Task: estimate the DFT (PBEsol) result for neutral Au on the Pd site (4-fold site) in lanthanum palladium gold phosphide (La₂Pd₃AuP₄) (space group P4̄m2) (calculated in a cell of 40 atoms).
Answer: density of states within about 0.4 eV of the Fermi level 0.339 states/eV per atom

Q: What does DFT (PBEsol) give for a neutral Ni vacancy in zirconium cobalt nickel germanide (ZrCo₃Ni₃Ge₆) (space group P31m) (calculated in a cell of 39 atoms)?
A: The density of states within about 0.4 eV of the Fermi level is 0.666 states/eV per atom.